crystal, functional, interfacial work of separation [J m⁻²], closest atomic contact across the interface [Å], interfacial dipole [eV]
R-3m NaRhO2(0001) on F-43m GaAs(110), r2SCAN+rVV10, 0.553, 2.84, -2.12